First-principles data

GGA-PBE gives HfZr intermetallic (space group No. 187) a density of states within about 0.2 eV of the Fermi level of 0.892 states/eV per atom and a mean Fermi velocity of 3.092 10⁵ m/s.
PW91 predicts that a (010)-oriented surface of palladium nickel germanide (PdNiGe2) (space group No. 11) (7.1 Å film) has a density of states within about 0.2 eV of the Fermi level of 0.494 states/eV per atom.
GGA-PBE predicts that a (101)-oriented surface of strontium cobalt arsenide (SrCo2As2) (space group No. 139) (3.7 Å film) has a density of states within about 0.2 eV of the Fermi level of 1.495 states/eV per atom.
GGA-PBE gives the C54-TiSi2 (001) surface (10.6 Å film) a density of states within about 0.2 eV of the Fermi level of 0.563 states/eV per atom.
WC gives the Ta (110) surface (space group No. 229) (4.6 Å film) a density of states within about 0.2 eV of the Fermi level of 1.476 states/eV per atom.
WC predicts that TiRh intermetallic (space group No. 187) has a density of states within about 0.2 eV of the Fermi level of 1.459 states/eV per atom and a mean Fermi velocity of 2.659 10⁵ m/s.
revPBE predicts that a (10-11) slab of Mg3Cd intermetallic (about 7 Å thick, with Ag for the outermost Cd) (remark: doubtful: the k-mesh, or the interpolation on it, may be too coarse) has a density of states within about 0.2 eV of the Fermi level of 0.485 states/eV per atom.
RPBE gives a (010)-oriented surface of iridium telluride (IrTe2) (space group No. 12) (6.0 Å film) a density of states within about 0.2 eV of the Fermi level of 0.596 states/eV per atom.
GGA-PBEsol predicts that a (010)-oriented surface of hafnium zirconium nitride (HfZr2N3) (space group No. 71) (6.8 Å film) has a density of states within about 0.2 eV of the Fermi level of 0.322 states/eV per atom.
GGA-PBEsol predicts that the (110) surface of Zr5Te4 (space group I4/m) (22.8 Å film) has a density of states within about 0.2 eV of the Fermi level of 0.578 states/eV per atom.
SCC-DFTB (tight binding) predicts that the (0001) surface of hcp Ag (space group P63/mmc) (4.7 Å film) has a density of states within about 0.2 eV of the Fermi level of 0.346 states/eV per atom.
DFT-LDA gives the (110) surface of Fe3Al (space group Fm-3m) (8.0 Å film) a density of states within about 0.2 eV of the Fermi level of 0.949 states/eV per atom, a spin polarisation near the Fermi level of -41.65 % and a largest spin moment on one atom of 2.430 μB.
r²SCAN predicts that the (110) surface of rock-salt ZrN (space group Fm-3m) (4.8 Å film) has a density of states within about 0.2 eV of the Fermi level of 0.620 states/eV per atom.
GGA-PBE gives a nanosheet of molybdenum rhenium selenide (MoReSe4) (space group No. 8) (2 layers) a density of states within about 0.2 eV of the Fermi level of 0.423 states/eV per atom.
r²SCAN gives the (001) surface of orthorhombic NiGe (space group Pnma) (8.6 Å film) (remark: doubtful) a density of states within about 0.2 eV of the Fermi level of 0.439 states/eV per atom.
GGA-PBEsol predicts that beta-tin Si has a density of states within about 0.2 eV of the Fermi level of 0.353 states/eV per atom and a mean Fermi velocity of 12.63 10⁵ m/s.